First-principles data

polar orthorhombic (Pca21) ZrO2 with N on 3.12% of the anion sites and H on 3.12% of the anion sites (stress-free, Zr32O60N2H2 cell, lowest unconstrained path found for polarization reversal in 32 formula units) was studied in r2SCAN+rVV10 (remark: not checked against measurements; its saddle is one of uniform reversal), where its switching barrier equals 34.2 meV per formula unit.

Within LDA, tin-doped wurtzite ZnO (2.08% of the cation sites) with 2.08% compensating cation vacancies (zero stress, one Zn$_{46}$SnO$_{48}$ SQS supercell, coherent switching path through the planar layered-hexagonal structure) (remark: the same calculation in r2SCAN+rVV10 missed its lab check; real films switch at far lower fields) is found to have an intrinsic coercive field from the path's steepest slope (forward) of 14.9 MV/cm and an intrinsic coercive field from the path's steepest slope (backward) of 14.9 MV/cm.

Within r2SCAN+rVV10, one N atom on free-standing monolayer 1H-MoS2 with two S vacancies, one in each face and as close as they can be (remark: r2SCAN+rVV10 missed the one such barrier measured; bonds of the sheet break open; only between two bound sites, not for getting free; leaving the opening costs more) is found to have a barrier to pass through the sheet from where it lands of 0.30 eV.

Within HSE06 + transition-state theory with a kT/h prefactor, an O vacancy near the interface of SiO2 on the polar faces of 4H-SiC (3.5 Å into the amorphous SiO2 from interface 1, the Si face, (0001), of 4H-SiC against SiO2, total charge 0, reaction: Si-Si + a free H atom → Si• + H-Si, or a bridge of H) (remark: one path at one site in one model; the products have a lower arrangement; not checked against measurements) is found to have a log10 of the zero-point-corrected reverse rate per second (at 125 °C) of -11.4 and a log10 of the zero-point-corrected reverse rate per second (at 400 °C) of -1.2.

N substituting for O in hexagonal La$_2$O$_3$ (space group P$\bar{3}$m1) (μ$_{tot}$(q = +7) = 0 μB, μ$_{tot}$(q = +6) = 1 μB, q = +6 in a metastable atomic configuration) was studied in HSE06 (remark: it has rearranged away from the named sites; one charge is never the lowest (negative U); an unsure charge correction; the host also self-traps holes; such values missed their lab check), where its emission width at 0 K (hole capture at charge +6) equals 0.41 eV.

the first transition state for breaking the Zr-N bond of the cluster ZrF$_3$-NH$_2$ (modelling the oxidised surface of zirconium nitride) with HCl in water (3 further explicit waters, etchant at 1 mol/L, its parts already together, a path on which the metal first binds the new group; at this point: Zr-Cl forms) was studied in ωB97M-V/SMD//B3LYP-D4, where its Zr-N Wiberg bond order (bond to the leaving group) equals 0.41, its intrinsic atomic orbital charge on the central Zr equals 1.81 e, its intrinsic atomic orbital charge on the leaving N equals -0.76 e and its Zr-Cl Wiberg bond order (forming bond) equals 0.22.

Within r2SCAN ΔSCF on r2SCAN+rVV10 geometries, an N atom (in C2H6N; bonded to 2 C, and to 2 Pt of the surface) of the adsorbed product of the step Hf(NMe2)4 → Hf(NMe2)3* + NMe2* on bare Pt(111) (coverage 0.94 per nm²) (remark: not checked against measurements; the program warned about the relaxation's electronic state; the product may have lower forms) is found to have a core-level N 1s binding-energy shift (relative to N bonded to 2 C and Hf in gaseous Hf(NMe2)4, after adding the adsorbate-free surface's work function) of 1.39 eV, an initial-state part of the N 1s shift (relative to N bonded to 2 C and Hf in gaseous Hf(NMe2)4, after adding the adsorbate-free surface's work function) of 4.62 eV and a final-state (screening) part of the N 1s shift (relative to N bonded to 2 C and Hf in gaseous Hf(NMe2)4, after adding the adsorbate-free surface's work function) of -3.23 eV.

Within DD-PBE0 on HSE06 geometries, N on C's site next to Ti on Si's site in 4H-SiC (space group P63mc) (4H polytype, charge 0, spin 1/2, on the hexagonal site of C and the quasi-cubic site of Si, about Cs symmetry, nucleus: C with 3 Si at 1.85 Å and 1 Ti at 2.13 Å, 2.13 Å from the atom with the most spin) is found to have an isotropic ¹³C hyperfine coupling a of -14.7 MHz, an axial ¹³C hyperfine coupling b (A∥ = a + 2b) of -0.87 MHz and a net spin on the atom (in its Voronoi cell) of 0.015 electrons.

Within HSE06, the Be-B pair (Be$_{\mathrm{Ga}}$–B$_{\mathrm{Ga}}$) in wurtzite GaN (total spin moment of 1 μB in the 0 charge state and 0 μB in the -1 charge state) (remark: the pair isn't bound at some charges) is found to have a transition level above valence band (0/-1) of 0.95 eV and a transition level below conduction band (0/-1) of 2.27 eV.

Within r2SCAN on HSE06 geometries, the N-Al pair (N$_{\mathrm{B}}$–Al$_{\mathrm{B}}$) in h-BN (at the measured lattice, charge +1, spin 1/2, about C1 symmetry, nucleus: N with 3 N at 1.34 to 1.40 Å, part of the defect and with the most spin) is found to have a quadrupole coupling eQVzz/h of ¹⁴N of -5.83 MHz and a net spin on the atom (in its Voronoi cell) of 0.444 electrons.

Within one-shot HSE06 on r2SCAN+rVV10 orbitals and geometries, a T-phase (P42/nmc) Hf$_{0.5}$Zr$_{0.5}$O$_2$ (101) film with 6 layers of metal ions and vacuum on both sides (indexed on a 3.6 × 3.6 × 5.2 Å cell, Hf and Zr in alternate planes, bare, doped with 1 N for O and 1 F for O per 45 Å² cell, dopants in the second cation layer) (remark: not checked against measurements; the doped film is only metastable) is found to have a solution energy (taking up HF and NH3 and giving off H2O) of 1.282 eV per N.

Within rev-vdW-DF2, (CH$_3$)$_3$CNH$_2$/Ir(111) (methylcyclopentadienyl precoverage 1.9 nm⁻²) (A = 1.61 nm²) (remark: this method missed its lab check on clean surfaces; the clean surface's cell may differ in width) is found to have a change in adsorption energy from the clean surface (positive if weaker) of 0.28 eV.

a shorted capacitor of polar (Pca21) Hf0.5Zr0.5O2 (111) between Ru(0001) electrodes (6 cation planes thick, ordered alloy, hcp Ru strained to fit the film, abrupt single-domain model, polarization counted from cubic fluorite, with Sn in place of all the outermost cations at its top interface) was studied in PBEsol on r2SCAN+rVV10 geometries (remark: not checked against measurements; such voltages were far off in lab checks, mostly with the wrong sign), where its built-in voltage (top electron barrier minus bottom, at zero displacement field) equals 0.34 V.

The O-Mo pair (O$_{\mathrm{i}}$–Mo$_{\mathrm{In}}$) in c-In$_2$O$_3$ (charge +1, C1 symmetry, local vibrational mode: the 5th highest of 6, mostly of atoms other than the defect's O) was studied in r²SCAN (remark: its lab check passed, but had no case like this; may lie within the host's longitudinal optical band), where its isotope shift of the harmonic wavenumber (¹⁸O in place of ¹⁶O at the defect's O) equals -2.8 cm-1.

gaseous SnH2(NMe3) (name: dihydrido(trimethylamine)tin) was studied in G0W0@ωB97X-D3(BJ)//ωB97X-D3(BJ) (remark: not checked against measurements), where its binding energy of occupied level 2 (counted from the highest, with levels of like energy grouped) equals 9.9 eV, its binding energy of occupied level 3 (counted from the highest, with levels of like energy grouped) equals 10.7 eV, its binding energy of occupied level 4 (counted from the highest, with levels of like energy grouped) equals 13.8 eV, its binding energy of occupied level 5 (counted from the highest, with levels of like energy grouped) equals 14.1 eV, its binding energy of occupied level 6 (counted from the highest, with levels of like energy grouped) equals 14.5 eV and its binding energy of occupied level 7 (counted from the highest, with levels of like energy grouped) equals 14.7 eV.

Within LC-ωPBE, a Ge dangling bond (backed by two Si and one Ge) near the interface of SiO2 on relaxed Si0.5Ge0.5(001) (1.4 Å into the Si0.5Ge0.5 from interface 1, total charge 0, reaction: Ge• + HF → Ge-F + H) (remark: one path at one site in one model; not checked against measurements) is found to have a reaction energy from separated reactants to separated products of 1.23 eV.

Within B3LYP-D4/C-PCM with no outer waters, aqueous-phase [TiF(OH)(H$_2$O)$_4$]+ (octahedral coordination, spin doublet) is found to have a highest harmonic wavenumber of 3852 cm-1.

The vacancy-P pair (V$_{\mathrm{Si}}$–P$_{\mathrm{Si}}$) in alpha-quartz SiO$_2$ (space group P3$_2$21) (total spin moment of 0 μB in the -1 charge state and 1 μB in the -2 charge state) was studied in HISS (remark: a lower electronic state was found; one charge is never the lowest (negative U); from an extrapolated curve; such values missed their lab check), where its relaxation energy (charge -2, from the geometry of charge -1) equals 4.61 eV.

Within RPBE, copper on Sc sites in the Al$_3$Sc(111) / N-terminated WC-type TaN(0001) coincidence interface (area per solute 0.87 nm², supercell with 1:4 surface cells, rotation angle 0°, in-plane strains in TaN of -1.6% and -1.6%) (remark: the same calculation in r2SCAN missed its lab check; an idealized interface, with no sites tried inside the TaN; the conductor would break within itself first; the fracture surfaces are metastable) is found to have a Rice-Wang change in the work of separation per solute atom (negative if embrittling) (solute on the TaN fracture surface) of 1.13 eV.

Within r2SCAN-D4//ωB97X-D3(BJ), the gas-phase dissociative ionization e⁻ + YCl2(OtBu) → YCl2⁺ + OtBu + 2 e⁻ (remark: not checked against measurements) is found to have a thermochemical threshold energy at 0 K of 11.51 eV.

Within ωB97M-V//ωB97X-D3(BJ), the gas-phase reaction Hf(NH$_2$)$_3$I + NH$_3$ → Hf(NH$_2$)$_4$ + HI (remark: this method missed its lab check on transition metals' reaction enthalpies) is found to have a reaction enthalpy at 298 K of 95.8 kJ/mol, a Gibbs energy of reaction at 100 °C and 1 bar of 92.9 kJ/mol, a Gibbs energy of reaction at 200 °C and 1 bar of 91.6 kJ/mol, a Gibbs energy of reaction at 300 °C and 1 bar of 90.1 kJ/mol and a Gibbs energy of reaction at 400 °C and 1 bar of 88.3 kJ/mol.

Within RPBE on r2SCAN+rVV10 geometries, a ferroelectric Pca2_1 Hf$_{0.5}$Zr$_{0.5}$O$_2$(001) film sandwiched between O-terminated RuO$_2$(100) electrodes under short-circuit conditions (8 cation planes thick, ordered alloy, rutile RuO2 strained to fit the film, abrupt single-domain model, polarization counted from cubic fluorite, with 1 O removed for each outermost cation at its top interface, polarized away from the top interface) (remark: not checked against measurements; an electrode reconstructed; an energy is sensitive to spin; the reference film became distorted at an interface; includes any change in the interface's reconstruction) is found to have an energy change from the stoichiometric interface (relative to O2 at 0 K, uncorrected) of 2.08 eV per O removed.

Nb segregant at the Ti-terminated Rh(111)/TiN(111) coincidence interface (area per solute 1.00 nm², supercell with 16:13 surface cells, rotation angle 13.9°, in-plane strains in TiN of -0.4% and -0.4%) was studied in r²SCAN (remark: not checked against measurements; an idealized interface, with no sites tried inside the TiN), where its segregation energy from a substitutional site in bulk Rh (negative if bound) (most stable site) equals 0.19 eV.

An O atom (bonded to 3 In; 3.93 Å from the defect) at interstitial H (charge -1; as a hydroxyl; nearest metals In at 2.6 Å, Zn at 2.8 Å, In at 2.8 Å, In at 2.9 Å and In at 3.0 Å) in amorphous In-Ga-Zn oxide (In:Ga:Zn = 3:1:1) was studied in HSE06 on r2SCAN geometries (remark: such values missed their lab check; a learned potential made the glass; it may ionize in a larger cell; metals trap two of the electrons, and in HSE06 such forms are almost never as stable as charge +1; includes a lasting rearrangement of the glass), where its quadrupole coupling C_Q of ¹⁷O equals 5.48 MHz.

Within HSE06 on r2SCAN geometries, Zn dopant on the Si lattice site at the Shockley partial with 30° between its line and Burgers vector in Si (space group Fd$\bar{3}$m) (Burgers vector 1/6⟨112⟩, line along ⟨110⟩, glide plane (111), core structure: glide set, with its core atoms paired along the line, one defect per 15.4 Å of line) (remark: the same calculation in r2SCAN missed its lab check) is found to have a binding energy to the dislocation (positive if they attract, Fermi level 0.16 eV above the valence band) of 1.23 eV and a binding energy to the dislocation (positive if they attract, Fermi level 1.11 eV above the valence band) of 0.47 eV.

C substituting for O, with H added, near the a-Al$_2$O$_3$/a-In$_3$GaZn$_2$O$_8$ interface (within non-crystalline In$_3$GaZn$_2$O$_8$, 2.3 Å from interface no. 1) was studied in HSE06 (remark: one site in one model), where its net spin moment (charge state 0) equals 1 μB and its largest Hirshfeld spin of one atom, on C (charge state 0) equals 0.51 μB.

An O atom (bonded to 3 In and 1 Zn; 3.77 Å from the defect) at an O vacancy (charge +2; the missing O was bonded to 1 In and 2 Zn; nearest metals Zn at 2.0 Å, Zn at 2.1 Å, In at 2.3 Å, Zn at 3.2 Å and In at 3.6 Å) in amorphous In-Zn-O with In:Zn = 5:1 was studied in r²SCAN (remark: not checked against measurements; a learned potential made the glass; without the cell's charged background, about 0.2 eV higher per unit of positive charge; with the core hole its sign may differ), where its initial-state O 1s binding-energy shift (relative to its element's mean in the defect-free film) equals 0.23 eV and its initial-state O 1s binding-energy shift (relative to the same atom without the defect) equals -0.04 eV.

An O atom (bonded to 4 Zn; 2.75 Å from the defect) at interstitial H (charge -1; as a hydroxyl; nearest metals Zn at 2.3 Å, Zn at 2.4 Å, Zn at 2.6 Å, Ga at 2.6 Å and Zn at 2.6 Å) in amorphous Ga-Zn oxide (Ga:Zn = 1:5) was studied in r²SCAN (remark: not checked against measurements; a learned potential made the glass; metals trap two of the electrons, and in HSE06 such forms are almost never as stable as charge +1; includes a lasting rearrangement of the glass; without the cell's charged background, about 0.2 eV higher per unit of positive charge; with the core hole its sign may differ), where its initial-state O 1s binding-energy shift (relative to its element's mean in the defect-free film) equals -0.28 eV and its initial-state O 1s binding-energy shift (relative to the same atom without the defect) equals -0.37 eV.

Within PBEsol ΔSCF on r2SCAN+rVV10 geometries, a surface O atom (bonded to H and Zr; 0.4 Å above the adsorbate-free surface's top heavy atom) beside intact adsorbed SiMe3(OMe) on hydroxylated m-ZrO$_2$($\bar{1}$11) at a bridging OH coverage of 4.5 nm⁻² (coverage = 0.75/nm2) (remark: its lab check passed, but had no case like this; a bond of the surface opens) is found to have a core-level O 1s binding energy (from the vacuum level of the adsorbate-free surface, calibrated to one measured line) of 535.39 eV and a core-level O 1s binding-energy shift (relative to the substrate's own line) of 0.56 eV.

Sn-N scission by OH⁻ at an oxidized Sn nitride surface (aqueous, cluster model SnF$_3$-NHSn(OH)$_3$) (3 additional explicit water molecules, 1 M etchant, hydrolysis) was studied in LC-ωPBE-D3(BJ)/SMD//B3LYP-D4 (remark: this method missed its lab check; no saddle was found, so a constrained structure stands in for it; includes the metal's uptake of water; the metal may hold too few waters; forms with a further bridge, which can be much lower, were left out), where its Gibbs energy of the transition state relative to the separated reactants (Sn-N breaks, 25 °C) equals -148.0 kJ/mol.

Be on Ga's site next to In on Ga's site in β-Ga2O3 (space group C2/m) (charge +1, spin 1, on the Ga site with 4 O at a mean 1.84 Å and the Ga site with 6 O at a mean 2.00 Å, about C1 symmetry, nucleus: Ga with 6 O at 1.91 to 2.16 Å, 2.16 Å from the atom with the most spin) was studied in PBEsol on HSE06 geometries (remark: the isotropic part lacks core polarization), where its isotropic ⁶⁹Ga hyperfine coupling a equals -21.4 MHz and its axial ⁶⁹Ga hyperfine coupling b (A∥ = a + 2b) equals -0.34 MHz.

Within HSE06, Rh on Sn's site in rutile SnO2 (space group P42/mnm) (in its lowest form at each charge) (remark: the supercell may bias an open shell's anisotropy; not checked against measurements) is found to have a transition level above the valence band top at a hydrostatic volume change of -1.5% (+1/0) of 0.955 eV, a transition level above the valence band top at a hydrostatic volume change of +1.5% (+1/0) of 0.928 eV, a transition level above the valence band top at -2% biaxial strain in the (001) plane (+1/0) of 0.978 eV, a transition level above the valence band top at +2% biaxial strain in the (001) plane (+1/0) of 0.948 eV, a transition level above the valence band top at -1% strain under uniaxial stress along [100] (+1/0) of 0.945 eV and a transition level above the valence band top at +1% strain under uniaxial stress along [100] (+1/0) of 0.940 eV.